orthorhombic barium aluminum oxide (space group Pnma, orthorhombic) by r²SCAN => number of 5p electrons per barium atom in filled states 5.8, mean energy of the filled barium 5p states measured from the valence band edge -11.12 eV, number of 3p electrons per aluminum atom in filled states 0.7, mean energy of the filled aluminum 3p states measured from the valence band edge -3.85 eV, number of 2p electrons per oxygen atom in filled states 5.2, mean energy of the filled oxygen 2p states measured from the valence band edge -2.67 eV
monoclinic CsMoBr6 (space group C2/c, monoclinic) by r2SCAN+U+rVV10 => number of 5p electrons per cesium atom in filled states 6.0, mean energy of the filled cesium 5p states measured from the valence band edge -6.71 eV, number of 4d electrons per molybdenum atom in filled states 4.6, number of 4p electrons per bromine atom in filled states 5.3, mean energy of the filled bromine 4p states measured from the valence band edge -1.77 eV